{"compound": "intermetallic ScPdCuZn", "space_group": "F-43m", "method": "WC", "DOS within ~0.2 eV of EF [states/eV per atom]": 0.523, "mean Fermi speed [10⁵ m/s]": 6.077}
{"compound": "RhCu2", "space_group": "P-3m1", "method": "rSCAN", "DOS within ~0.2 eV of EF [states/eV per atom]": 0.826, "mean Fermi speed [10⁵ m/s]": 3.775}